DFT results

With DFT (r2SCAN), we obtain for Co1 Ga1 Ni14 (Amm2, No. 38) a Co local moment of 1.82 Bohr magnetons and a Ga local moment of -0.04 Bohr magnetons.
With DFT (r2SCAN), we obtain for B6 Be4 O12 S1 (I-43m, No. 217) a 2p-projected electron count per B site in the occupied bands of 1.1, a centroid of the occupied B 2p PDOS (E_VBM = 0) of -6.18 eV, a 2p-projected electron count per O site in the occupied bands of 4.9, a centroid of the occupied O 2p PDOS (E_VBM = 0) of -4.14 eV, a 3p-projected electron count per S site in the occupied bands of 4.6 and a centroid of the occupied S 3p PDOS (E_VBM = 0) of -0.48 eV.
When Mg1 O4 V2 (spinel, Fd-3m) is measured, the density is 4.246 g/cm³ (X-ray density). With r2SCAN+U, we obtain for Mg1 O4 V2 (Cm, No. 8) an energy above the ground-state hull of 38 meV per atom and a density ρ of 4.23 g/cm3.
Calculations on Mg5 Zn3 (I4/mcm, No. 140) with DFT (r2SCAN) yield an absorptive part ε_2 of the interband dielectric function averaged from 800 to 2500 nm of 83.